Ba2CaB2O6 in R-3m; r²SCAN; average on-site force constant of Ba 98 N/m; average on-site force constant of Ca 173 N/m; average on-site force constant of B 597 N/m; average on-site force constant of O 281 N/m
Sr4PBr5 in C2/m; r2SCAN+rVV10; average on-site force constant of Sr 78 N/m; average on-site force constant of P 97 N/m; average on-site force constant of Br 44 N/m
Ni2EuAs2 in I4/mmm; r²SCAN; average on-site force constant of Eu 89 N/m; average on-site force constant of Ni 91 N/m; average on-site force constant of As 143 N/m
gadolinium(III) fluoride in Pnma; r²SCAN; average on-site force constant of Gd 242 N/m; average on-site force constant of F 105 N/m
DyNaS2 in R-3m; r²SCAN; average on-site force constant of Na 32 N/m; average on-site force constant of Dy 143 N/m; average on-site force constant of S 102 N/m
SrCaCr2O8 in I-4m2; r²SCAN; average on-site force constant of Sr 145 N/m; average on-site force constant of Ca 86 N/m; average on-site force constant of Cr 1018 N/m; average on-site force constant of O 267 N/m
SrYO4B in Pnma; r²SCAN; average on-site force constant of Sr 138 N/m; average on-site force constant of Y 244 N/m; average on-site force constant of B 595 N/m; average on-site force constant of O 262 N/m
VMnF4 in P2_1/c; r2SCAN+U; average on-site force constant of Mn 164 N/m; average on-site force constant of V 246 N/m; average on-site force constant of F 107 N/m